Simulation summary

crystal & system & method & remark & result \\
\hline
Sn_Ga with added H near the a-HfO$_2$/a-InGaZnO$_4$ interface & 2.4 Å into the a-InGaZnO$_4$ from interface 2 & DFT-r2SCAN & one site in one model; not checked against measurements & E$_b$(H) at E$_F$ = E$_V$ of a-InGaZnO$_4$ (vs. free H atom, E$_b$ > 0 means bound) 4.53 eV; energy gain on capture of a free H atom (positive if bound), Fermi level at the centre of the a-InGaZnO$_4$ gap 3.77 eV; binding energy of H relative to a free H atom (positive if bound), Fermi level at the CBM of amorphous InGaZnO$_4$ 3.02 eV \\
a Si dangling bond (backed by three N) with added H near the interface of Si3N4 on the polar faces of Al0.25Ga0.75N & 5.1 Å into the amorphous Si3N4 from interface 2, the N face, (000-1), of Al0.25Ga0.75N against Si3N4 & HISS & one site in one model; a lower structure may be missing; a form with H as a separate proton is probably lower; not checked against measurements & binding energy E$_b$ referenced to an isolated H atom, positive for a bound state, with the defect charge unchanged at 0 4.10 eV; energy gain upon attaching an isolated hydrogen atom with the electron chemical potential at the VBM of Al$_{0.25}$Ga$_{0.75}$N 1.89 eV \\
Mg on Ga's site with added H near the interface of Al2O3 on GaN(0001) & 3.5 Å into the GaN from interface 1, the Ga face, (0001), of GaN against Al2O3 & DFT-r2SCAN & one site in one model; its depth differs with its charge; not checked against measurements & energy gain upon attaching an isolated hydrogen atom with the electron chemical potential at the VBM of GaN 3.87 eV; hydrogen binding energy referenced to the isolated atom (Fermi energy at the center of the GaN bandgap, positive if favorable) 2.69 eV; binding energy relative to an isolated H atom with the Fermi level at the conduction band minimum of GaN (positive = bound) 1.50 eV \\
N_O+H near the a-SiO$_2$/a-InGaZnO$_4$ interface (model 2) & 3.5 Å into the a-InGaZnO$_4$ from interface 2 & HISS & one site in one model; not checked against measurements & binding energy E$_b$ referenced to an isolated H atom, positive for a bound state, with the defect charge unchanged at 0 4.53 eV; binding energy of H relative to a free H atom (positive if bound), Fermi level at the CBM of amorphous InGaZnO$_4$ 3.22 eV \\
N on Si's site with added H near the interface of Si4O5N2 on Si(001) & 2.1 Å into the Si from interface 1 & DFT-r2SCAN & one site in one model; includes a wider rearrangement of the stack; the passivant doesn't stay bonded at the defect; not checked against measurements & binding energy E$_b$ referenced to an isolated H atom, positive for a bound state, with the defect charge unchanged at +1 1.83 eV; binding energy E$_b$ referenced to an isolated H atom, positive for a bound state, with the defect charge unchanged at 0 3.52 eV; H binding energy with respect to the isolated atom, Fermi energy at the valence-band edge of Si (positive if binding is favourable) 2.82 eV; E$_{bind}$ (isolated H atom reference, E$_F$ = E$_V$ + E$_g$/2 of Si, > 0 if bound) 3.20 eV; E$_b$ vs. free H atom (E$_F$ = E$_C$ of Si, positive if bound) 3.52 eV \\
(V_N + H) near the interface of GaN(0001) with overlying Al$_2$SiO$_5$ & d = 1.5 Å into GaN, interface 1: Ga-polar GaN(0001)/Al$_2$SiO$_5$ & DFT-HSE06 & one site in one model; the defect moves or rebonds away from this site; includes a wider rearrangement of the stack; the passivant doesn't stay bonded at the defect; its depth differs with its charge; not checked against measurements & binding energy E$_b$ referenced to an isolated H atom, positive for a bound state, with the defect charge unchanged at +3 0.75 eV; binding energy E$_b$ referenced to an isolated H atom, positive for a bound state, with the defect charge unchanged at +2 2.52 eV; energy gain upon attaching an isolated hydrogen atom with the electron chemical potential at the VBM of GaN 3.45 eV; hydrogen binding energy referenced to the isolated atom (Fermi energy at the center of the GaN bandgap, positive if favorable) 1.84 eV \\
Al on Ga's site with added H near the interface of amorphous Al2O3 on β-Ga2O3(-201) & depth 2.3 Å in β-Ga$_2$O$_3$ (from interface 1) & HISS & one site in one model; its depth differs with its charge; not checked against measurements & binding energy (positive if bound) relative to a free H atom (Fermi level at the VBM of β-Ga2O3) 6.00 eV; binding energy (positive if bound) relative to a free H atom (Fermi level at mid-gap of β-Ga2O3) 3.33 eV; binding energy (positive if bound) relative to a free H atom (Fermi level at the CBM of β-Ga2O3) 0.65 eV \\
B on Si's site with added H near the interface of SiO2 on Si(001) (model 2) & 0.6 Å into the amorphous SiO2 from interface 1 & DFT-HSE06 & one site in one model; not checked against measurements & binding energy E$_b$ referenced to an isolated H atom, positive for a bound state, with the defect charge unchanged at +1 1.32 eV; binding energy E$_b$ referenced to an isolated H atom, positive for a bound state, with the defect charge unchanged at 0 3.07 eV; H binding energy with respect to the isolated atom, Fermi energy at the valence-band edge of Si (positive if binding is favourable) 2.80 eV; E$_{bind}$ (isolated H atom reference, E$_F$ = E$_V$ + E$_g$/2 of Si, > 0 if bound) 3.07 eV; E$_b$ vs. free H atom (E$_F$ = E$_C$ of Si, positive if bound) 2.88 eV \\
a Si vacancy with added H near the interface of SiO2 on the polar faces of 4H-SiC & 0.7 Å into the 4H-SiC from interface 1, the Si face, (0001), of 4H-SiC against SiO2 & DFT-r2SCAN & one site in one model; the defect moves or rebonds away from this site; includes a wider rearrangement of the stack; not checked against measurements & binding energy E$_b$ referenced to an isolated H atom, positive for a bound state, with the defect charge unchanged at 0 3.44 eV \\
C on O's site with added H near the interface of amorphous SiO2 on β-Ga2O3(-201) & depth 3.2 Å in β-Ga$_2$O$_3$ (from interface 1) & DFT-HSE06 & one site in one model; includes a wider rearrangement of the stack; an unsure charge correction; its depth differs with its charge; the passivant doesn't stay bonded at the defect; not checked against measurements & binding energy (positive if bound) relative to a free H atom (Fermi level at the VBM of β-Ga2O3) 7.81 eV \\